First-principles data

C13H16N2S in P-1, No. 2 by r2SCAN+rVV10 -> elastic modulus c11 17.5 GPa, elastic modulus c12 7.5 GPa, elastic modulus c13 8.1 GPa, elastic modulus c22 21.3 GPa, elastic modulus c23 7.0 GPa, elastic modulus c33 14.4 GPa
Cu2GeTe3 in Fdd2, No. 43 by r2SCAN+rVV10 -> Bader volume averaged over Cu sites 16.7 Å³, Bader volume averaged over Ge sites 21.4 Å³, Bader volume averaged over Te sites 34.5 Å³